We ran PBE0-D3(BJ)//ωB97X-D3(BJ) on the gas-phase dissociative ionization e⁻ + i-C3F7I → CF3CFI⁺ + CF3 + 2 e⁻ (parent molecule: heptafluoro-2-iodopropane) and found that its thermochemical threshold energy at 0 K is 12.10 eV.
When an ordered monolayer of the aminosilane C6H17NSi (O-H* + R-SiMe2(NMe2) → O-SiMe2R* + HNMe2, R = ethyl) on (0001)-oriented α-Al2O3 with a hydroxylated surface (15.3 bridging OH sites/nm²) (2.04 molecules per nm², 2 per cell) is calculated with rev-vdW-DF2 (remark: this kind of calculation missed its lab check), the monolayer thickness (from the uncoated surface's top atom to the molecules', not counting H) is 4.2 Å.